Task: estimate the PBE0-D3(BJ) on r2SCAN+rVV10 geometries result for the reaction Si-H + H2 → Si-H + H2 of one molecule with one Si-H bond in hydrogenated amorphous silicon carbide (SiC:H) with 42% H (modelled as Si40C44H60) (at one 1.47 Å bond picked for a low transition state, with the attacked Si bonded to 1 H and 3 C, and the leaving H to 1 Si) (remark: the glass is a bond-switching model).
Answer: computed Eg (Γ point, unreacted cell without the molecule) 4.47 eV, computed Γ-point band gap of the supercell in the pre-reaction complex 4.47 eV, computed band gap Eg at Γ for the transition structure 4.44 eV and computed zone-center band gap of the reacted supercell 4.47 eV

Task: estimate the r2SCAN+rVV10 result for the reaction Si-CH3 + HBr → Si-Br + CH4 of one molecule with one Si-CH3 bond in OSG network (SiCOH) of composition Si₂₇C₁₈O₄₅H₅₄ with 1.5 silicon atoms per CH3 group (single site chosen for a low-energy transition state: bond length 1.85 Å, Si under attack with 3 O and 1 C neighbors, departing C with 3 H and 1 Si neighbors and angles to the bond of 110°, 111° and 112°) (remark: the glass is a bond-switching model).
Answer: computed Eg (Γ point, unreacted cell without the molecule) 6.13 eV, computed Γ-point band gap of the supercell in the pre-reaction complex 5.99 eV, computed band gap Eg at Γ for the transition structure 3.90 eV and computed zone-center band gap of the reacted supercell 6.06 eV

Q: What does PBE0-D3(BJ) on r2SCAN+rVV10 geometries give for the reaction Si-O + NH3 → Si-NH2 + H-O of one molecule with one Si-O bond in carbon-doped oxide (SiCOH) with one CH3 per Si (amorphous Si₂₂C₂₂O₃₃H₆₆ model) (one representative site, d(Si–O) = 1.63 Å, ∠Si–O–Si = 148°, attacked Si bound to 3 O + 1 C, leaving O to 2 Si) (remark: the glass is a bond-switching model)?
A: The computed Eg (Γ point, unreacted cell without the molecule) is 7.66 eV, the computed Γ-point band gap of the supercell in the pre-reaction complex is 7.06 eV, the computed band gap Eg at Γ for the transition structure is 6.83 eV and the computed zone-center band gap of the reacted supercell is 7.49 eV.

Q: What does PBE0-D3(BJ) on r2SCAN+rVV10 geometries give for the reaction La-O + HF → La-F + H-O of one molecule with one La-O bond in vitreous La₂O₃ (attack at La 6-fold coordinated by O, leaving O 3-fold coordinated by La at 105° and 106° to the reacting bond, one 2.39 Å bond chosen for low TS and product energies) (remark: a learned potential made the glass)?
A: The computed Eg (Γ point, unreacted cell without the molecule) is 5.65 eV.

Q: What does PBE0-D3(BJ) on r2SCAN+rVV10 geometries give for the reaction Hf-O + H2 → Hf-H + H-O of one molecule with one Hf-O bond in vitreous HfSiO₄ (local geometry of one bond selected for a low transition state: length 2.1 Å, Hf–O–Hf angles involving it 97° and 108°, 5 O nearest neighbours at the attacked Hf, 3 Hf at the leaving O) (remark: a learned potential made the glass; the attacked bond doesn't fully break)?
A: The computed band gap Eg at Γ for the transition structure is 5.95 eV and the computed zone-center band gap of the reacted supercell is 5.34 eV.

Task: estimate the PBE0-D3(BJ) on r2SCAN+rVV10 geometries result for the reaction Al-O + HCl → Al-Cl + H-O of one molecule with one Al-O bond in vitreous Al₂O₃ (local geometry of one bond selected for a low transition state: length 1.88 Å, Al–O–Al angles involving it 94° and 131°, 5 O nearest neighbours at the attacked Al, 3 Al at the leaving O) (remark: a learned potential made the glass).
Answer: computed Eg (Γ point, unreacted cell without the molecule) 6.23 eV

Task: estimate the PBE0-D3(BJ) on r2SCAN+rVV10 geometries result for the reaction Si-N + H2O → Si-OH + H-N of one molecule with one Si-N bond in vitreous Si₂N₂O (local geometry of one bond selected for a low transition state: length 1.79 Å, Si–N–Si angles involving it 93° and 156°, 4 N nearest neighbours at the attacked Si, 3 Si at the leaving N) (remark: a learned potential made the glass).
Answer: computed Eg (Γ point, unreacted cell without the molecule) 5.38 eV, computed Γ-point band gap of the supercell in the pre-reaction complex 5.46 eV, computed band gap Eg at Γ for the transition structure 5.46 eV and computed zone-center band gap of the reacted supercell 5.47 eV

Q: What does r2SCAN+rVV10 give for the reaction Hf-O + HF → Hf-F + H-O of one molecule with one Hf-O bond in amorphous HfO2 (at one 2.17 Å bond picked as typical, with the attacked Hf bonded to 7 O, and the leaving O to 4 Hf at angles of 101°, 106° and 130° to the bond) (remark: a learned potential made the glass; the molecule splits at another bond first; the attacked bond doesn't fully break)?
A: The computed zone-center band gap of the reacted supercell is 4.22 eV.

Task: estimate the PBE0-D3(BJ) on r2SCAN+rVV10 geometries result for the reaction Si-N + HF → Si-F + H-N of one molecule with one Si-N bond in vitreous Si₄O₅N₂ (single representative site, d(Si–N) = 1.73 Å, attacked Si coordination: 2 O + 2 N, leaving N coordination: 3 Si, ∠Si–N–Si = 131° and 131° to the breaking bond) (remark: a learned potential made the glass; the highest of 2 saddles; the attacked bond doesn't fully break; a higher saddle may lie on the way).
Answer: computed band gap Eg at Γ for the transition structure 5.85 eV

Task: estimate the PBE0-D3(BJ) on r2SCAN+rVV10 geometries result for the reaction Si-N + HF → Si-F + H-N of one molecule with one Si-N bond in amorphous SiN:H containing 20 at.% hydrogen (modeled as Si₄₄N₆₂H₂₆) (for one 1.76 Å bond chosen as representative, with 4 N around the Si under attack and 1 H plus 2 Si around the leaving N, at 103° and 121° to the bond) (remark: the glass is a bond-switching model; the attacked bond doesn't fully break).
Answer: computed band gap Eg at Γ for the transition structure 6.07 eV and computed zone-center band gap of the reacted supercell 5.92 eV

Q: What does PBE0-D3(BJ) on r2SCAN+rVV10 geometries give for the reaction Si-CH3 + H2S → Si-SH + CH4 of one molecule with one Si-CH3 bond in a-SiCN:H with 39 at.% H (modeled as Si₃₆N₂₂C₂₈H₅₄) (attack on Si bonded to 2 N and 2 C, cleaving one typical 1.86 Å bond to C that carries 3 H and 1 Si, at 110°, 111° and 112° to that bond) (remark: the glass is a bond-switching model)?
A: The computed Eg (Γ point, unreacted cell without the molecule) is 5.39 eV, the computed Γ-point band gap of the supercell in the pre-reaction complex is 5.41 eV, the computed band gap Eg at Γ for the transition structure is 5.24 eV and the computed zone-center band gap of the reacted supercell is 5.48 eV.

Q: What does r2SCAN+rVV10 give for the reaction Si-O + HF → Si-F + H-O of one molecule with one Si-O bond in Si₃₂C₁₆O₄₈H₃₂ model of organosilicate glass (SiCOH) in which one bridge in four is CH₂ (one typical bond, r = 1.63 Å, θ(Si–O–Si) = 128°, nearest neighbors of attacked Si: 4 O, of leaving O: 2 Si) (remark: the glass is a bond-switching model)?
A: The computed Eg (Γ point, unreacted cell without the molecule) is 5.50 eV, the computed Γ-point band gap of the supercell in the pre-reaction complex is 5.48 eV, the computed band gap Eg at Γ for the transition structure is 5.45 eV and the computed zone-center band gap of the reacted supercell is 5.45 eV.

Task: estimate the PBE0-D3(BJ) on r2SCAN+rVV10 geometries result for the reaction Si-C + HF → Si-F + H-C of one molecule with one Si-C bond in hydrogenated amorphous silicon carbonitride (SiCN:H) with 21% H (modelled as Si46N32C26H28) (at one 1.91 Å bond picked as typical, with the attacked Si bonded to 2 N and 2 C, and the leaving C to 1 H and 3 Si at angles of 97°, 112° and 127° to the bond) (remark: the glass is a bond-switching model; this glass's gap and easiest reactions may be those of defects).
Answer: computed Eg (Γ point, unreacted cell without the molecule) 4.65 eV, computed Γ-point band gap of the supercell in the pre-reaction complex 4.67 eV, computed band gap Eg at Γ for the transition structure 4.51 eV and computed zone-center band gap of the reacted supercell 4.47 eV

Q: What does PBE0-D3(BJ) on r2SCAN+rVV10 geometries give for the reaction Al-N + HBr → Al-Br + H-N of one molecule with one Al-N bond in vitreous AlN (at one 2.06 Å bond picked as typical, with the attacked Al bonded to 4 N, and the leaving N to 5 Al at angles of 90°, 96°, 110° and 154° to the bond) (remark: a learned potential made the glass; the molecule falls apart with no barrier; the attacked bond doesn't fully break)?
A: The computed zone-center band gap of the reacted supercell is 3.90 eV.

Task: estimate the PBE0-D3(BJ) on r2SCAN+rVV10 geometries result for the reaction B-O + HF → B-F + H-O of one molecule with one B-O bond in borophosphosilicate glass (BPSG) with 3 B and 2 P atoms per 14 Si atoms (Si₂₈B₆P₄O₇₅ cell) (at a single typical bond 1.36 Å long, where the attacked boron has 3 B–O bonds and the leaving oxygen has 1 O–B and 1 O–Si bonds 124° apart) (remark: the glass is a bond-switching model).
Answer: computed Eg (Γ point, unreacted cell without the molecule) 7.73 eV and computed Γ-point band gap of the supercell in the pre-reaction complex 7.72 eV

Q: What does PBE0-D3(BJ) on r2SCAN+rVV10 geometries give for the reaction Si-O + H2O → Si-OH + H-O of one molecule with one Si-O bond in vitreous Hf₂Si₂O₅N₂ (one representative site, d(Si–O) = 1.59 Å, ∠Si–O–Si = 171°, attacked Si bound to 3 O + 1 N, leaving O to 2 Si) (remark: a learned potential made the glass; the attacked bond doesn't fully break)?
A: The computed zone-center band gap of the reacted supercell is 4.83 eV.

Task: estimate the PBE0-D3(BJ) on r2SCAN+rVV10 geometries result for the reaction Si-O + NH3 → Si-NH2 + H-O of one molecule with one Si-O bond in a-SiOₓ (x = 1.75, Si₄₀O₇₀ model) (one typical site, bond length 1.63 Å, attacked Si bound to 3 O and 1 Si, leaving O bound to 2 Si with a bond angle of 144°) (remark: the glass is a bond-switching model).
Answer: computed Eg (Γ point, unreacted cell without the molecule) 6.75 eV, computed Γ-point band gap of the supercell in the pre-reaction complex 6.74 eV, computed band gap Eg at Γ for the transition structure 6.69 eV and computed zone-center band gap of the reacted supercell 6.81 eV

Q: What does PBE0-D3(BJ) on r2SCAN+rVV10 geometries give for the reaction B-C + HF → B-F + H-C of one molecule with one B-C bond in SiBCN glass (H atomic fraction 8%, model stoichiometry Si₂₈B₂₄N₅₄C₈H₁₀) (one reaction site chosen for its low-lying saddle point, scissile bond 1.59 Å, target B with a first shell of 2 N and 1 C, leaving C with 3 B and 1 Si at 99°, 116° and 126° to the scissile bond) (remark: the glass is a bond-switching model; this glass's gap and easiest reactions may be those of defects)?
A: The computed Eg (Γ point, unreacted cell without the molecule) is 4.09 eV, the computed Γ-point band gap of the supercell in the pre-reaction complex is 4.12 eV, the computed band gap Eg at Γ for the transition structure is 4.17 eV and the computed zone-center band gap of the reacted supercell is 4.06 eV.

Task: estimate the PBE0-D3(BJ) on r2SCAN+rVV10 geometries result for the reaction Si-N + HCl → Si-Cl + H-N of one molecule with one Si-N bond in SiOCN glass (H atomic fraction 11%, model stoichiometry Si₄₀O₄₀N₁₈C₁₀H₁₄) (single representative site, d(Si–N) = 1.72 Å, attacked Si coordination: 2 O + 2 N, leaving N coordination: 3 Si, ∠Si–N–Si = 122° and 127° to the breaking bond) (remark: the glass is a bond-switching model).
Answer: computed Eg (Γ point, unreacted cell without the molecule) 6.04 eV and computed Γ-point band gap of the supercell in the pre-reaction complex 6.03 eV

Task: estimate the PBE0-D3(BJ) on r2SCAN+rVV10 geometries result for the reaction P=O + NH3 → P(NH2)-OH of one molecule with one P=O bond in phosphosilicate glass with one P to eight Si (modelled as Si32P4O74) (at one 1.45 Å bond picked for a low transition state, with the attacked P bonded to 4 O, and the double bond's O to 1 P) (remark: the glass is a bond-switching model).
Answer: computed Eg (Γ point, unreacted cell without the molecule) 7.85 eV, computed Γ-point band gap of the supercell in the pre-reaction complex 7.82 eV, computed band gap Eg at Γ for the transition structure 6.96 eV and computed zone-center band gap of the reacted supercell 7.02 eV

Task: estimate the PBE0-D3(BJ) on r2SCAN+rVV10 geometries result for the reaction Mg-O + H2O → Mg-OH + H-O of one molecule with one Mg-O bond in vitreous CaMgSi₂O₆ (at one 2.1 Å bond picked for a low transition state, with the attacked Mg bonded to 4 O, and the leaving O to 1 Si, 1 Mg and 2 Ca at angles of 92°, 97° and 110° to the bond) (remark: a learned potential made the glass; the molecule falls apart with next to no barrier).
Answer: computed zone-center band gap of the reacted supercell 6.73 eV

Task: estimate the PBE0-D3(BJ) on r2SCAN+rVV10 geometries result for the reaction Zr-O + NH3 → Zr-NH2 + H-O of one molecule with one Zr-O bond in amorphous ZrO2 (at one 2.05 Å bond picked as typical, with the attacked Zr bonded to 7 O, and the leaving O to 3 Zr at angles of 98° and 140° to the bond) (remark: a learned potential made the glass).
Answer: computed Eg (Γ point, unreacted cell without the molecule) 5.95 eV and computed Γ-point band gap of the supercell in the pre-reaction complex 5.71 eV

Task: estimate the PBE0-D3(BJ) on r2SCAN+rVV10 geometries result for the reaction Si-O + H2O → Si-OH + H-O of one molecule with one Si-O bond in vitreous La₂Si₂O₇ (local geometry of one site picked for a low-energy final state: 1.62 Å bond from the attacked Si (4 O ligands) to the leaving O (bound to 1 Si and 2 La, angles to the bond 100° and 145°)) (remark: a learned potential made the glass; a higher saddle may lie on the way).
Answer: computed band gap Eg at Γ for the transition structure 6.72 eV

Q: What does PBE0-D3(BJ) on r2SCAN+rVV10 geometries give for the reaction Si-O + HF → Si-F + H-O of one molecule with one Si-O bond in amorphous SiO2 of low density (at one 1.62 Å bond picked for a low transition state, with the attacked Si bonded to 4 O, and the leaving O to 2 Si at an angle of 129° to the bond) (remark: the glass is a bond-switching model)?
A: The computed Eg (Γ point, unreacted cell without the molecule) is 8.24 eV and the computed Γ-point band gap of the supercell in the pre-reaction complex is 8.24 eV.

Q: What does PBE0-D3(BJ) on r2SCAN+rVV10 geometries give for the reaction Si-O + H2O → Si-OH + H-O of one molecule with one Si-O bond in vitreous MgSiO₃ (one site chosen for a low-lying TS, bond length 1.55 Å, attacked Si neighbors: 4 O, leaving O neighbors: 1 Si + 1 Mg, Si–O–Mg angle: 151°) (remark: a learned potential made the glass)?
A: The computed Eg (Γ point, unreacted cell without the molecule) is 6.18 eV and the computed Γ-point band gap of the supercell in the pre-reaction complex is 6.15 eV.

Q: What does r2SCAN+rVV10 give for the reaction Ta-O + NH3 → Ta-NH2 + H-O of one molecule with one Ta-O bond in vitreous Ta₂O₅ (one typical bond, r = 2.02 Å, θ(Ta–O–Ta) = 167°, nearest neighbors of attacked Ta: 6 O, of leaving O: 2 Ta) (remark: a learned potential made the glass)?
A: The computed Eg (Γ point, unreacted cell without the molecule) is 3.66 eV and the computed Γ-point band gap of the supercell in the pre-reaction complex is 3.66 eV.

Q: What does PBE0-D3(BJ) on r2SCAN+rVV10 geometries give for the reaction Si-O + HF → Si-F + H-O of one molecule with one Si-O bond in amorphous SiOC (9 at.% C, no H, modeled as Si₄₂C₁₀O₆₄) (cleavage of one 1.68 Å bond chosen for a low-lying product, between an attacked Si bonded to 3 O and 1 C and a leaving O bridging 2 Si at an angle of 125°) (remark: the glass is a bond-switching model)?
A: The computed Eg (Γ point, unreacted cell without the molecule) is 7.16 eV, the computed Γ-point band gap of the supercell in the pre-reaction complex is 7.08 eV, the computed band gap Eg at Γ for the transition structure is 7.14 eV and the computed zone-center band gap of the reacted supercell is 7.40 eV.

Task: estimate the PBE0-D3(BJ) on r2SCAN+rVV10 geometries result for the reaction Si-O + H2O → Si-OH + H-O of one molecule with one Si-O bond in vitreous Y₂Si₂O₇ (one typical bond, r(Si–O) = 1.66 Å, CN(attacked Si) = 4 O, CN(leaving O) = 1 Si + 2 Y, θ at O = 99°, 126° relative to the bond) (remark: a learned potential made the glass; a higher saddle may lie on the way).
Answer: computed band gap Eg at Γ for the transition structure 6.68 eV

Task: estimate the r2SCAN+rVV10 result for the reaction Al-O + HF → Al-F + H-O of one molecule with one Al-O bond in vitreous Zr₂Al₂O₇ (at one 1.84 Å bond chosen for a low-energy saddle point, where the Al under attack has 5 O neighbours and the leaving O has 2 Al and 1 Zr, its other bonds lying at 99° and 106° to this one) (remark: a learned potential made the glass).
Answer: computed Eg (Γ point, unreacted cell without the molecule) 4.29 eV

Q: What does PBE0-D3(BJ) on r2SCAN+rVV10 geometries give for the reaction Ti-O + H2 → Ti-H + H-O of one molecule with one Ti-O bond in vitreous TiO₂ (single typical site: bond length 1.92 Å, Ti under attack with 6 O neighbors, departing O with 3 Ti neighbors and angles to the bond of 97° and 155°) (remark: a learned potential made the glass)?
A: The computed Eg (Γ point, unreacted cell without the molecule) is 4.96 eV and the computed Γ-point band gap of the supercell in the pre-reaction complex is 4.91 eV.

Q: What does PBE0-D3(BJ) on r2SCAN+rVV10 geometries give for the reaction B-O + H2O → B-OH + H-O of one molecule with one B-O bond in B-doped silica glass with B/Si = 4/15 (simulated as Si₃₀B₈O₇₂) (at a single typical bond 1.37 Å long, where the attacked boron has 3 B–O bonds and the leaving oxygen has 1 O–B and 1 O–Si bonds 130° apart) (remark: the glass is a bond-switching model)?
A: The computed Eg (Γ point, unreacted cell without the molecule) is 8.25 eV, the computed Γ-point band gap of the supercell in the pre-reaction complex is 7.99 eV, the computed band gap Eg at Γ for the transition structure is 8.28 eV and the computed zone-center band gap of the reacted supercell is 8.16 eV.

Task: estimate the PBE0-D3(BJ) on r2SCAN+rVV10 geometries result for the reaction Si-H + H2O → Si-OH + H2 of one molecule with one Si-H bond in hydrogenated amorphous silicon, with 10% H (modelled as H12Si108) (at one 1.5 Å bond picked for a low product, with the attacked Si bonded to 1 H and 3 Si, and the leaving H to 1 Si) (remark: a learned potential made the glass).
Answer: computed Eg (Γ point, unreacted cell without the molecule) 2.23 eV, computed Γ-point band gap of the supercell in the pre-reaction complex 2.23 eV, computed band gap Eg at Γ for the transition structure 2.25 eV and computed zone-center band gap of the reacted supercell 2.23 eV